DFT results

Q: What does PBEsol give for AuInPd2 (space group P4/mmm) (remark: doubtful)?
A: The Fermi-surface average of v_F is 8.239 10⁵ m/s.

Task: estimate the LDA result for tetragonal Y₂NiMg (space group P4/mmm) (on the lattice of Y2NiZn) (remark: doubtful).
Answer: Fermi-surface average of v_F 3.718 10⁵ m/s

Q: What does PBEsol give for rhombohedral SrPtAuZn (space group R3m) (on the lattice of SrPtCuZn) (remark: doubtful)?
A: The Fermi-surface average of v_F is 6.952 10⁵ m/s.

Task: estimate the mBEEF result for tetragonal ordered IrIn₀.₅Ga₀.₅ (space group P4/mmm) (remark: doubtful).
Answer: Fermi-surface average of v_F 8.259 10⁵ m/s

Task: estimate the LDA result for tetragonal HfAu (space group P4/nmm) (remark: doubtful).
Answer: Fermi-surface average of v_F 4.932 10⁵ m/s

Task: estimate the r2SCAN result for tetragonal LaSc₂Zn (space group P4/mmm) (remark: doubtful).
Answer: Fermi-surface average of v_F 2.804 10⁵ m/s

Q: What does r2SCAN give for tetragonal Cd₂ScGe (space group P4/mmm) (on the lattice of Mg2ScGe) (remark: doubtful)?
A: The Fermi-surface average of v_F is 8.101 10⁵ m/s.

Q: What does MS1 give for tetragonal Lu₂PdAg (space group P4/mmm) (on the lattice of Y2PdAg) (remark: doubtful)?
A: The Fermi-surface average of v_F is 5.845 10⁵ m/s.

Q: What does HSE06 give for PtNiCu2 (space group I-4m2) (remark: doubtful)?
A: The Fermi-surface average of v_F is 3.324 10⁵ m/s.

Q: What does r2SCAN give for orthorhombic TaPd₂ (space group Immm) (+3.6% biaxial strain in the (001) plane, other dimensions held)?
A: The Fermi-surface average of v_F is 4.967 10⁵ m/s, the strain-induced change in total energy is 57.90 meV atom⁻¹ and the average in-plane stress (σ_xx + σ_yy)/2 (tensile > 0) is 15.14 GPa.

Q: What does vdW-DF-cx give for cubic Ti₃Sn (space group Pm3̄m) (+1% uniaxial strain along [111]) (remark: doubtful)?
A: The Fermi-surface average of v_F is 1.881 10⁵ m/s.

Q: What does HISS give for orthorhombic ordered Ba₀.₇₅Sr₀.₂₅ (space group Cmmm) (remark: doubtful)?
A: The Fermi-surface average of v_F is 2.760 10⁵ m/s.